Computed values

compound; case; theory; remark; result
a-Al₂O₃ with a surface OH coverage of 7.2 per nm²; "reaction [C8H17S]* + MoO2Cl2 → Cl* + [C8H17S]MoO2Cl at a full inhibitor layer of 1-octanethiol (bound by OctSH + OH* → C8H17S* + H2O; 4.5 per nm²), 1.11 nm² surface unit cell"; r²SCAN+rVV10; "not checked against measurements; one patch of a glass that a learned potential made; the slab has a lower form; the top may be a constrained point on the way into the layer"; E_TS relative to the separated reactants -0.07 eV
porous carbon-doped oxide (SiCOH) with a methyl-to-silicon ratio of 2:3 (Si₂₇C₁₈O₄₅H₅₄ supercell); reaction Si-CH3 + HF → Si-F + CH4 of one molecule with one Si-CH3 bond, at a typical Si–C linkage of 1.83 Å, target Si bonded to 3 O and 1 C, leaving C to 3 H and 1 Si, with Si–C–X angles of 110°, 110° and 112°; r²SCAN+rVV10; "barely checked against measurements; the glass is a bond-switching model; probably about 0.2 eV too low, to judge by coupled cluster on molecules"; "reaction barrier measured from the free molecule and the empty glass 1.42 eV; activation energy relative to the molecule's lowest-energy state next to the bond 1.86 eV"